Computed values

transition-state theory on HSE06-D3(BJ)//r2SCAN+rVV10 gives the reaction SiH4(g) → SiH3* + H* (dissociative adsorption) at the two atoms of one dimer (bare Si and bare Si) on Si(001)-(2×1) with all other surface sites capped by Br (2.36 nm² simulation cell) (remark: r2SCAN+rVV10 missed its lab check on barriers) a log10 of the reaction rate per free site in s⁻¹ from the gas at 1 Torr and 800 °C of 4.5, a log10 of the reaction rate per free site in s⁻¹ from the gas at 1 Torr and 1000 °C of 4.3, a log10(k/s⁻¹) from the adsorbed state at 400 °C of 10.6, a log10(k/s⁻¹) from the adsorbed state at 600 °C of 11.0, a log10(k/s⁻¹) from the adsorbed state at 800 °C of 11.3 and a log10(k/s⁻¹) from the adsorbed state at 1000 °C of 11.4.
transition-state theory on RPBE//r2SCAN+rVV10 predicts that the etch step (*O)2SiF2 + Cl2(g) → (*O)SiClF2 + *OCl (Cl2 breaking the Si-O back bond; once the site has reacted with 1 HF) on a-SiO2 (4.1 OH/nm²) (at the Si atom initially bonded to two F (1.57, 1.58 Å) and two O (1.61, 1.61 Å), 1.61 Å bond cleaved, 1.45 nm² surface cell) (remark: r2SCAN+rVV10 missed its lab check on barriers; a lower path may exist; one patch of a glass that a learned potential made; one site of one small amorphous model; the surface is metastable, as it has a lower form) has a log10 of the reaction rate per free site in s⁻¹ from the gas phase at 1 Torr and 25 °C of -44.6, a log10 of the reaction rate per free site in s⁻¹ from the gas phase at 1 Torr and 250 °C of -24.6 and a log10 of the reaction rate per free site in s⁻¹ from the gas phase at 1 Torr and 600 °C of -13.8.